Calculations on cubic caesium hexafluorogermanate (space group #225) with HSE06 yield a calculated direct band gap of 8.62 eV, a crystallographic density Dx of 3.95 g/cm^3 and an E_hull (compound itself excluded from the hull) of -68 meV per atom. In the lab, it shows a density of 4.1 g/cm³ (I1_1).

Calculations on trigonal AlBaSiH (space group #156) with HSE06 yield a calculated direct band gap of 1.64 eV.